DFT results

orthorhombic Ta6Ag3Au (Amm2, no. 38) by SevenNet-l3i5 (machine-learned potential) -> transverse sound velocity vt of the polycrystalline aggregate 1.619 km s⁻¹, Debye temperature from elastic wave velocities 206.6 K
Zr5RuCo4 (P4/mmm), (110) surface, 9.0 Å film by r2SCAN+rVV10 -> net magnetic moment μ 0.22 μB per atom
Al2SSe2 (Imm2), neutral S vacancy, 45-atom cell by DFT (LDA) -> calculated largest energy gap near the Fermi level 2.181 eV, calculated E_gap (HOMO-LUMO) 2.181 eV
monoclinic HfPtSe2Te2 (Cm, no. 8), sheet, 3 layers by r2SCAN+D3(BJ) (remark: doubtful) -> electron affinity (EA) 4.97 eV